First-principles data

Q: What does r2SCAN give for TiFeCoSn [F-43m]?
A: The average Ti Bader charge is 1.29 e, the average Fe Bader charge is -0.53 e, the average Co Bader charge is -0.62 e and the average Sn Bader charge is -0.14 e.